GeS2 in P42/nmc by r2SCAN+D4 → calculated excess of a free layer's least direct gap over its band gap 0.21 eV, depth of a free layer's highest filled level below the vacuum's 5.92 eV, step in the vacuum level across a free layer 0.00 eV, calculated excess of a free layer's band gap over the crystal's 0.37 eV, net moment of a free layer 0 μB per nm²
GaS in R-3m by r2SCAN+D4 → calculated excess of a free layer's least direct gap over its band gap 0.10 eV, depth of a free layer's highest filled level below the vacuum's 6.43 eV, step in the vacuum level across a free layer 0.00 eV, calculated excess of a free layer's band gap over the crystal's 0.99 eV, net moment of a free layer 0 μB per nm²